Computed values

Formula & Symmetry & Case & Theory & Remark & Result \\
\hline
carbon (C) & - & two-dimensional structure, both in-plane lattice constants changed by +3.2% & PBEsol & - & energy relative to the unstrained cell 65.34 meV/atom; mean in-plane stress, positive in tension 11.60 N/m \\
PdAu7 & Cmmm & -2% uniaxial strain along [100] & EAM (force field) & - & energy relative to the unstrained cell 2.113 meV/atom; uniaxial stress, positive in tension -2.136 GPa \\
Ba2TiSnO6 & Amm2 & +1.6% uniaxial strain along [001] & rigid-ion Morse (force field) & doubtful & energy relative to the unstrained cell 2.430 meV/atom; uniaxial stress, positive in tension 3.611 GPa \\
marcasite-type ruthenium diantimonide & - & +1% isotropic strain within the (001) plane & r2SCAN & - & energy relative to the unstrained cell 4.192 meV/atom; mean in-plane stress, positive in tension 3.140 GPa \\
Na$_2$BaMgPNO$_8$ & P3, trigonal & +2.4% [11$\bar{2}$0] uniaxial strain & PET-OMAD-S (machine-learned potential) & - & energy relative to the unstrained cell 2.362 meV/atom; uniaxial stress, positive in tension 2.691 GPa \\
CuAlSSe & R3m, rhombohedral & -2.25% biaxial (11$\bar{2}$0) strain at constant perpendicular cell length & PBEsol+D3(BJ) & - & energy relative to the unstrained cell 10.36 meV/atom; mean in-plane stress, positive in tension -4.000 GPa \\
GeSb$_2$Se$_2$Te$_2$ & - & two-dimensional structure, both in-plane lattice constants changed by +2.4% & PBE & - & energy relative to the unstrained cell 8.270 meV/atom; mean in-plane stress, positive in tension 2.468 N/m \\
HfTi3O8 & Cm & +3.6% biaxial strain in the (001) plane, other dimensions held & PBEsol & doubtful & energy relative to the unstrained cell 37.01 meV/atom \\
In$_2$GaAs$_2$Sb & Cm, monoclinic & +1.6% biaxial (100) strain at constant perpendicular cell length & PBEsol & - & energy relative to the unstrained cell 5.369 meV/atom; mean in-plane stress, positive in tension 1.890 GPa \\
ZnCd3O4 & P-43m & +1% biaxial strain in the (001) plane & PBEsol & - & energy relative to the unstrained cell 0.397 meV/atom; mean in-plane stress, positive in tension 0.468 GPa \\
ordered Mo$_{0.5}$W$_{0.5}$N & P$\bar{3}$m1, trigonal & -1.2% [0001] uniaxial strain & PET-OMAD-S (machine-learned potential) & - & energy relative to the unstrained cell 2.281 meV/atom; uniaxial stress, positive in tension -6.146 GPa \\
AgIn & P$\bar{6}$m2, hexagonal & +2% biaxial (11$\bar{2}$0) strain at constant perpendicular cell length & MACE-MPA-0 (machine-learned potential) & - & energy relative to the unstrained cell 6.170 meV/atom; mean in-plane stress, positive in tension 2.119 GPa \\